DFT results

| crystal | system | functional | remark | ΔH_sub(298 K) [kJ/mol] |
|---|---|---|---|---|
| solid Hf(C6H10NO2)2(OtBu)2 (C6H10NO2 has SMILES CC([O-])=CC(=O)N(C)C) | hypothetical molecular crystal isostructural with its titanium counterpart, space group C2/c, 2 formula units per primitive cell | r²SCAN+rVV10//rev-vdW-DF2 | the same calculation in rev-vdW-DF2 missed its lab check on differences between like compounds | 160.4 |
| the sublimation VF5(s) → VF5(g) | chain structure, space group Pnma, 8 formula units per primitive cell | rev-vdW-DF2 | this method missed its lab check on differences between like compounds; this functional's sublimation energies depend on the pseudopotentials | 36.1 |
| solid Pd(C12H28NP2Te2)2 (C12H28NP2Te2 has SMILES CC(C)P(=[Te])(N=P([Te-])(C(C)C)C(C)C)C(C)C) | molecular crystal, sp. gr. P1̄, Z(primitive) = 1 | r²SCAN+rVV10//rev-vdW-DF2 | the same calculation in rev-vdW-DF2 missed its lab check on differences between like compounds | 223.6 |
| solid Ga(CH2SiMe3)3 (CH2SiMe3 has SMILES C[Si](C)(C)[CH2-]) | hypothetical molecular crystal isostructural with its indium counterpart, space group P1̄, 2 formula units per primitive cell | r²SCAN+rVV10//rev-vdW-DF2 | the same calculation in rev-vdW-DF2 missed its lab check on differences between like compounds | 102.7 |
| solid Zr(C13H14)(OMe)(Me) (C13H14 has SMILES CC(C)(c1ccc[cH-]1)c1ccc[cH-]1) | molecular solid, P21/c, 4 f.u. per primitive cell | r²SCAN-D4//rev-vdW-DF2 | the same calculation in rev-vdW-DF2 missed its lab check on differences between like compounds | 92.2 |